First-principles data

Calculations on orthorhombic Co2MnS4 in #74 with r2SCAN yield an elastic shear modulus of 47.2 GPa, an elastic modulus of 120 GPa, a Poisson ratio (ν) of 0.27, a density ρ of 4.47 g/cm³, a K of 85.2 GPa and an AU of 0.18.
With r2SCAN, we obtain for monoclinic Al4Ga2Sc3 in #12 an elastic shear modulus of 69.2 GPa, an elastic modulus of 165 GPa, a Poisson ratio (ν) of 0.19, a density ρ of 3.94 g/cm³, a K of 88.0 GPa and an AU of 0.32.
Calculations on Ca2RhCuIn in Imm2 with r2SCAN yield an elastic shear modulus of 26.5 GPa, an elastic modulus of 69.7 GPa, a Poisson ratio (ν) of 0.32, a density ρ of 5.44 g/cm³, a K of 60.9 GPa and an AU of 0.33.
Calculations on orthorhombic La3SrTe4 in #65 with r2SCAN+rVV10 yield an elastic shear modulus of 27.2 GPa, an elastic modulus of 69.9 GPa, a Poisson ratio (ν) of 0.28, a density ρ of 6.14 g/cm³, a K of 54.1 GPa and an AU of 3.3.
Calculations on V2RuC in R-3m with r2SCAN yield an elastic shear modulus of 126 GPa, an elastic modulus of 328 GPa, a Poisson ratio (ν) of 0.30, a density ρ of 7.90 g/cm³, a K of 273 GPa and an AU of 1.4.
Calculations on Sr4ZnTi3O12 in Im-3m with r2SCAN yield an elastic shear modulus of 89.3 GPa, an elastic modulus of 225 GPa, a Poisson ratio (ν) of 0.26, a density ρ of 5.18 g/cm³, a K of 157 GPa and an AU of 0.00.
Calculations on Ba(BrO3)2·H2O in C2/c with r2SCAN yield an elastic shear modulus of 13.3 GPa, an elastic modulus of 35.5 GPa, a Poisson ratio (ν) of 0.33, a density ρ of 3.95 g/cm³, a K of 33.8 GPa and an AU of 1.7. When Ba(BrO3)2·H2O (C2/c) is measured, the density is 3.99 g/cm³ (printed as specific gravity).
With r2SCAN, we obtain for tetragonal GaIn2Ti5 in #139 an elastic shear modulus of 57.2 GPa, an elastic modulus of 146 GPa, a Poisson ratio (ν) of 0.27, a density ρ of 6.28 g/cm³, a K of 106 GPa and an AU of 1.9.
With r2SCAN+U, we obtain for Zn2Fe7O12 in I41/amd an elastic shear modulus of 71.2 GPa, an elastic modulus of 189 GPa, a Poisson ratio (ν) of 0.33, a density ρ of 5.21 g/cm³, a K of 182 GPa and an AU of 0.55.
Calculations on triclinic As2InKO7 in #2 with r2SCAN yield an elastic shear modulus of 25.2 GPa, an elastic modulus of 62.0 GPa, a Poisson ratio (ν) of 0.23, a density ρ of 4.13 g/cm³, a K of 37.9 GPa and an AU of 0.78.
With r2SCAN, we obtain for Sr2Cu3O2Se2 in I4/mmm an elastic shear modulus of 42.5 GPa, an elastic modulus of 108 GPa, a Poisson ratio (ν) of 0.27, a density ρ of 6.15 g/cm³, a K of 74.2 GPa and an AU of 0.31.
With r2SCAN+U, we obtain for monoclinic CrFe3O16V4 in #5 an elastic shear modulus of 55.7 GPa, an elastic modulus of 149 GPa, a Poisson ratio (ν) of 0.34, a density ρ of 3.90 g/cm³, a K of 149 GPa and an AU of 0.51.
Calculations on Y4ScAg5 in P4/mmm with r2SCAN yield an elastic shear modulus of 30.8 GPa, an elastic modulus of 81.2 GPa, a Poisson ratio (ν) of 0.32, a density ρ of 6.78 g/cm³, a K of 75.0 GPa and an AU of 0.16.
With r2SCAN, we obtain for orthorhombic CuEuNdS3 in #62 an elastic shear modulus of 40.7 GPa, an elastic modulus of 103 GPa, a Poisson ratio (ν) of 0.26, a density ρ of 5.93 g/cm³, a K of 72.0 GPa and an AU of 0.19.
With r2SCAN, we obtain for orthorhombic In3MgY2 in #69 an elastic shear modulus of 42.1 GPa, an elastic modulus of 103 GPa, a Poisson ratio (ν) of 0.22, a density ρ of 6.04 g/cm³, a K of 61.2 GPa and an AU of 0.12.
Calculations on tetragonal BCoNY in #129 with r2SCAN yield an elastic shear modulus of 119 GPa, an elastic modulus of 300 GPa, a Poisson ratio (ν) of 0.26, a density ρ of 6.40 g/cm³, a K of 207 GPa and an AU of 0.15.
Calculations on orthorhombic AgRu5Y6 in #71 with r2SCAN yield an elastic shear modulus of 45.5 GPa, an elastic modulus of 120 GPa, a Poisson ratio (ν) of 0.32, a density ρ of 7.89 g/cm³, a K of 110 GPa and an AU of 0.23.
With r2SCAN, we obtain for KN5 in Pnma an elastic shear modulus of 7.6 GPa, an elastic modulus of 20.0 GPa, a Poisson ratio (ν) of 0.32, a density ρ of 1.97 g/cm³, a K of 17.4 GPa and an AU of 1.1. When KN5 (phase not stated) is measured, the density is 2.002 g/cm³ (single crystal, 150 K, X-ray diffraction).
Calculations on hexagonal Mg3Pd2Sr in #191 with r2SCAN yield an elastic shear modulus of 24.2 GPa, an elastic modulus of 63.7 GPa, a Poisson ratio (ν) of 0.32, a density ρ of 4.71 g/cm³, a K of 57.4 GPa and an AU of 0.11.
With r2SCAN, we obtain for triclinic CuNiSe2 in #2 an elastic shear modulus of 29.2 GPa, an elastic modulus of 75.9 GPa, a Poisson ratio (ν) of 0.30, a density ρ of 6.47 g/cm³, a K of 58.9 GPa and an AU of 0.76.
With r2SCAN+rVV10, we obtain for monoclinic BH4NaO4 in #14 an elastic shear modulus of 11.6 GPa, an elastic modulus of 31.1 GPa, a Poisson ratio (ν) of 0.34, a density ρ of 2.02 g/cm³, a K of 32.0 GPa and an AU of 3.4. Experimentally, BH4NaO4 (P-1) has a density of 1.91 g/cm³ (293 K).
With r2SCAN, we obtain for orthorhombic GeLaSn in #63 an elastic shear modulus of 15.8 GPa, an elastic modulus of 43.4 GPa, a Poisson ratio (ν) of 0.37, a density ρ of 6.74 g/cm³, a K of 56.4 GPa and an AU of 6.5.
Calculations on orthorhombic GdRhZn in #62 with r2SCAN yield an elastic shear modulus of 31.2 GPa, an elastic modulus of 85.2 GPa, a Poisson ratio (ν) of 0.37, a density ρ of 9.51 g/cm³, a K of 106 GPa and an AU of 0.66.
Calculations on monoclinic Mo7Nb3 in #12 with r2SCAN yield an elastic shear modulus of 103 GPa, an elastic modulus of 270 GPa, a Poisson ratio (ν) of 0.31, a density ρ of 9.71 g/cm³, a K of 243 GPa and an AU of 0.47.